Task: estimate the r2SCAN meta-GGA result for ZrTa2N4 (Cmcm).
Answer: ΔHf -1.45 eV atom⁻¹